Simulation summary

formula	symmetry	theory	incompressibility [GPa]
Bi2Sn4Se7	C2/m	r2SCAN+rVV10	38
Sc3CuGa2	P-3m1	r2SCAN+rVV10	92
Ta6S	P-1	DFT-r2SCAN	206
Hf2C	Fd-3m	DFT-r2SCAN	153
BiInO4	I41md, tetragonal	DFT-r2SCAN	152
Mn16TiSi15O48	P1, triclinic	r2SCAN+U	93
Sn3As2Te2S4	R-3m, rhombohedral	r2SCAN+rVV10	44
Mn5Ge	Amm2	DFT-r2SCAN	81
MgCd3S4	P-43m	r2SCAN+rVV10	62
Cd2SeS	P-4m2, tetragonal	r2SCAN+rVV10	58
Ta2CN	P4/mmm, tetragonal	DFT-r2SCAN	347
W5MnB18	P3m1	DFT (LDA)	304
NiRu11O48	P1, triclinic	r2SCAN+rVV10	17
Hf3CS3	I4132, cubic	DFT-r2SCAN	113
TiCu6Zn	C2/m, monoclinic	r2SCAN+rVV10	160
AcVO3	Pm-3m, cubic	r2SCAN+rVV10	198
GaSiO3	P-31m, trigonal	DFT-r2SCAN	158
L10 CoPt	P4/mmm, tetragonal	r2SCAN+rVV10	240
NiFeS4	P21/c	DFT-r2SCAN	116
Fe7Co4Ga	C2/m, monoclinic	DFT-r2SCAN	193
In2SeS2	I41md, tetragonal	r2SCAN+rVV10	21
La3Ni2Ga2	Pbcm	DFT-r2SCAN	66
L12 Ni3Ga	-	DFT-r2SCAN	203
Tl3SbS3	R3m, rhombohedral	DFT-r2SCAN	18